As4CaGa2Sn (I-42m) | Boltzmann equation in r²SCAN+rVV10 | share of the lattice thermal conductivity that is tunnelling between modes at 300 K by the Boltzmann equation in r2SCAN 7.30 % | ratio of the best direction's lattice thermal conductivity to the worst's at 300 K by the Boltzmann equation in r2SCAN 1.29 | lattice thermal conductivity in its worst direction at 300 K by the Boltzmann equation in r2SCAN 1.89 W/(m K) | mean width of the phonons, as a share of their frequency, at 300 K by the Boltzmann equation in r2SCAN 2.16 % | mean lattice thermal conductivity in r2SCAN with dispersion forces at 300 K 2.25 W/(m K)
Ba2NaO (Cmme), gap: HSE06 | an index that was given by hand (remark: with an index that was given by hand) | mask's difference in best focus between two pitches 14.7 nm | thickness for an optical density of 3 at 193 nm 220 nm | contrast of the mask's dense lines 98.4 % | film's refractive index n at 193 nm 1.00 | film's extinction coefficient k at 193 nm 0.49
MgO2V (R-3m) | r²SCAN+U | bulk modulus 175 GPa
titanite-type AlCaO5Ta | G0W0 from r²SCAN | complexity factor of the holes by G0W0 2.7 | hole mass by G0W0, in the lightest direction 1.82 mₑ | hole mass by G0W0, in the heaviest direction 11.51 mₑ | assured complexity factor of the holes by G0W0 2.7 | assured density-of-states mass of the holes by G0W0 4.83 mₑ